DFT results

An unsupported 0.43-nm-thick nanosheet with (10-10) faces, made of cobalt in P63/mmc, #194 (slab of 4 atomic layers cleaved to leave Co 0.71 Å above the underlying plane on each face) was studied in PBEsol, where its g(EF), electronic density of states per atom at the Fermi level equals 1.14 states/(eV atom).
An unsupported 1.86-nm-thick nanosheet with (111) faces, made of nickel disilicide in Fm-3m, #225 (18 atomic layers, Si termination top and bottom, bulk-truncated d12(Si–Ni) = 0.78 Å) was studied in r2SCAN, where its g(EF), electronic density of states per atom at the Fermi level equals 0.274 states/(eV atom).
A free-standing wire, 0.87 nm across and running along [0001], of tantalum mononitride in P-6m2, #187 (wire stoichiometry Ta8N8, 16 atoms in the 1D unit cell) was studied in r2SCAN (remark: magnetic here, unlike the bulk, perhaps spuriously; another spin state competes), where its g(EF), electronic density of states per atom at the Fermi level equals 0.182 states/(eV atom).
An unsupported 0.68-nm-thick nanosheet with (110) faces, made of molybdenum disilicide in I4/mmm, #139 (3-atomic-layer slab, ordered F adsorption on the top side at a coverage of 5.6 × 10¹⁴ atoms/cm²) was studied in PBEsol on rescaled r2SCAN geometries, where its DOS(EF) normalised by the number of atoms in the conductor equals 0.591 states/(eV atom).
An unsupported 0.42-nm-thick nanosheet with (100) faces, made of cobalt aluminide in Pm-3m, #221 (3 atomic planes, top and bottom surfaces terminated by aluminum) was studied in RPBE on rescaled PBEsol geometries, where its g(EF), electronic density of states per atom at the Fermi level equals 0.667 states/(eV atom).
the amorphous phase of ZrN (melt-and-quench method) was studied in PBEsol (remark: a learned potential made the glass), where its electronic DOS N(εF) per atom equals 0.37 states/(eV atom) and its energy above the Fm-3m crystal equals 0.525 eV/atom.
Within RPBE on rescaled r2SCAN geometries, an unsupported 1.84-nm-thick nanosheet with (110) faces, made of copper dialuminide in I4/mcm, #140 (atomic layers: 17, termination: Al on both faces, as-cut spacing to next Al layer: 1.35 Å, adsorbate: ordered O on top face, coverage: 4.9 atoms/nm²) is found to have a DOS(EF) normalised by the number of atoms in the conductor of 0.354 states/(eV atom).
Within RPBE on rescaled r2SCAN geometries, an unsupported 1.12-nm-thick nanosheet with (112) faces, made of tantalum arsenide in I41md, #109 (thickness: 10 atomic layers, surfaces: nonequivalent, top termination: Ta) (remark: functionals differ widely on its moments) is found to have a g(EF), electronic density of states per atom at the Fermi level of 0.662 states/(eV atom).
A free-standing 0.41 nm thick (11-20) film of Ru in P63/mmc (3 atomic layers) was studied in RPBE on rescaled r2SCAN geometries (remark: functionals differ widely on its moments), where its g(EF), electronic density of states per atom at the Fermi level equals 1.36 states/(eV atom).
Within PBEsol, Ni randomly substituted for Al in nickel monoaluminide in Pm-3m, #221 (defect-to-lattice-site ratio 11.8:100, corresponding to 24% of the aluminum positions) (remark: a cell changed shape, which a film might not allow) is found to have a g(EF), electronic density of states per atom at the Fermi level of 0.61 states/(eV atom).
the amorphous phase of Mo50Al50 (melt-and-quench method) was studied in PBEsol (remark: a learned potential made the glass), where its electronic DOS N(εF) per atom equals 0.58 states/(eV atom).
A free-standing wire, 0.6 nm across and running along [110], of titanium aluminide in P4/mmm, #123 (indices of the four-atom cell, 5 atoms per repeat, as Al3Ti2) was studied in RPBE on rescaled r2SCAN geometries, where its g(EF), electronic density of states per atom at the Fermi level equals 0.860 states/(eV atom).
Within PBEsol + non-self-consistent spin-orbit coupling on rescaled r2SCAN geometries, an unsupported 1.09-nm-thick nanosheet with (110) faces, made of iridium in Fm-3m, #225 (8-atomic-layer slab, ordered F adsorption on the top side at a coverage of 9.5 × 10¹⁴ atoms/cm²) (remark: functionals differ widely on its moments) is found to have a DOS(EF) normalised by the number of atoms in the conductor of 1.19 states/(eV atom).
Cl randomly substituted for Ir in AlIr in Pm-3m, #221 (defect-to-lattice-site ratio 2.8:100, corresponding to 6% of the iridium positions) was studied in r2SCAN on PBEsol geometries (remark: many defects may have changed form on relaxing), where its g(EF), electronic density of states per atom at the Fermi level equals 0.15 states/(eV atom).
Randomly placed interstitial O atoms in RuSi in Pm-3m (6.1 per 100 lattice sites) was studied in r2SCAN on PBEsol geometries, where its g(EF), electronic density of states per atom at the Fermi level equals 0.20 states/(eV atom).
An unsupported 2.36-nm-thick nanosheet with (111) faces, made of scandium trialuminide in Pm-3m, #221 (10 ML thick) was studied in PBEsol on rescaled r2SCAN geometries, where its g(EF), electronic density of states per atom at the Fermi level equals 0.386 states/(eV atom).
An unsupported 4.1-nm-thick nanosheet with (0001) faces, made of osmium in P63/mmc, #194 (19 ML thick) was studied in PBEsol + non-self-consistent spin-orbit coupling on rescaled r2SCAN geometries (remark: a lower magnetic state may have been missed), where its g(EF), electronic density of states per atom at the Fermi level equals 0.657 states/(eV atom).
Si randomly substituted for V in vanadium disilicide in P6222, #180 (defect-to-lattice-site ratio 12.2:100, corresponding to 37% of the vanadium positions) was studied in r2SCAN on PBEsol geometries (remark: the lattice partly rebuilt itself on relaxing; not fully relaxed), where its g(EF), electronic density of states per atom at the Fermi level equals 0.40 states/(eV atom).
A free-standing 1.84 nm thick (111) film of CoSi2 in Fm-3m (18 atomic layers, both faces Si-terminated and cut 0.77 Å above the next Co layer, with 8.2 O atoms/nm² adsorbed in an ordered layer on the top face) was studied in r2SCAN, where its DOS(EF) normalised by the number of atoms in the conductor equals 0.416 states/(eV atom).
Within PBEsol + non-self-consistent spin-orbit coupling on rescaled r2SCAN geometries, a free-standing wire, 0.93 nm across and running along [110], of niobium phosphide in I41md, #109 (wire stoichiometry Nb10P10, 20 atoms in the 1D unit cell) (remark: partly reconstructed from the ideal cut; functionals differ widely on its moments) is found to have a g(EF), electronic density of states per atom at the Fermi level of 0.788 states/(eV atom).
Within PBEsol + non-self-consistent spin-orbit coupling, a free-standing 0.69 nm thick (110) film of Pt in Fm-3m (5 atomic layers) is found to have a g(EF), electronic density of states per atom at the Fermi level of 1.89 states/(eV atom).
Within LDA on PBEsol geometries, Ru randomly substituted for Rh in rhodium aluminide in Pm-3m, #221 (defect-to-lattice-site ratio 2.8:100, corresponding to 6% of the rhodium positions) is found to have a g(EF), electronic density of states per atom at the Fermi level of 0.20 states/(eV atom).
Antisite disorder in TaSi2 in P6222 (long-range order parameter 0.76, where 1 is ordered and 0 random) was studied in PBEsol, where its g(EF), electronic density of states per atom at the Fermi level equals 0.35 states/(eV atom) and its excess energy per atom over the defect-free crystal equals 0.238 eV/atom.
Within RPBE on rescaled r2SCAN geometries, an unsupported 0.5-nm-thick nanosheet with (001) faces, made of titanium monosilicide in Pnma, #62 (8 atomic layers thick, both Si/Ti surface layers 1.13 Å above the subsurface Si/Ti layer as cut) is found to have a g(EF), electronic density of states per atom at the Fermi level of 0.737 states/(eV atom).
Site-exchange disorder in AlCu in C2/m, #12 (long-range order parameter S = 0.00, with 1 fully ordered and 0 fully disordered) was studied in LDA on PBEsol geometries (remark: the lattice partly rebuilt itself on relaxing; a cell changed shape, which a film might not allow; not fully relaxed), where its g(EF), electronic density of states per atom at the Fermi level equals 0.27 states/(eV atom) and its excess energy per atom over the defect-free crystal equals 0.138 eV/atom.
Within r2SCAN on PBEsol geometries, randomly located cobalt vacancy defects (V_Co) in cobalt monosilicide in P213, #198 (defect-to-lattice-site ratio 3.1:100, corresponding to 6% of the cobalt positions) is found to have a g(EF), electronic density of states per atom at the Fermi level of 0.19 states/(eV atom).
Within RPBE on rescaled r2SCAN geometries, an unsupported 2.93-nm-thick nanosheet with (100) faces, made of AlPt in P213, #198 (24 atomic layers thick, both Al/Pt surface layers 0.92 Å above the subsurface Al/Pt layer as cut) is found to have a g(EF), electronic density of states per atom at the Fermi level of 0.138 states/(eV atom).
Randomly located carbon vacancy defects (V_C) in tungsten carbide in P-6m2, #187 (defect-to-lattice-site ratio 5.9:100, corresponding to 12% of the carbon positions) was studied in PBEsol, where its g(EF), electronic density of states per atom at the Fermi level equals 0.31 states/(eV atom).
An unsupported 0.6-nm-thick nanosheet with (001) faces, made of platinum silicide in Pnma, #62 (8 atomic layers, Si termination top and bottom, bulk-truncated d12(Si–Pt) = 0.66 Å) was studied in r2SCAN, where its g(EF), electronic density of states per atom at the Fermi level equals 0.437 states/(eV atom).
An unsupported 0.85-nm-thick nanosheet with (100) faces, made of titanium mononitride in Fm-3m, #225 (4 ML thick) was studied in PBEsol on rescaled r2SCAN geometries, where its g(EF), electronic density of states per atom at the Fermi level equals 0.600 states/(eV atom).
Within RPBE on rescaled r2SCAN geometries, an unsupported 0.48-nm-thick nanosheet with (0001) faces, made of molybdenum phosphide in P-6m2, #187 (3 atomic planes, top and bottom surfaces terminated by molybdenum) is found to have a g(EF), electronic density of states per atom at the Fermi level of 0.890 states/(eV atom).
Within r2SCAN on PBEsol geometries, randomly placed Zr atoms on Al sites in Al3Zr in I4/mmm (D023 structure, 12.0 per 100 lattice sites, or 16% of the Al sites) is found to have a g(EF), electronic density of states per atom at the Fermi level of 0.49 states/(eV atom).